Calculated properties

Crystal  Space group  Method  Remark  Theoretical band gap [eV]
SnTe5  No. 5  HSE06 hybrid DFT  -  0.00
RhSc2B6  No. 55  r2SCAN meta-GGA  -  0.00
Hf3Lu4O12  No. 2  DD-r2SCANH with spin-orbit coupling  -  7.12
SnCdAg2Te4  No. 82  HSEsol  -  0.77
In2ZnCu2S5  No. 20  HSE06 hybrid DFT  -  1.46
Mo4Tm4O11  No. 55  r2SCANh  4f levels left out  0.77
rhombohedral Sn2K2O3  -  HSE06 hybrid DFT  -  1.73
AsO2  No. 62  HSE06+D3  -  5.64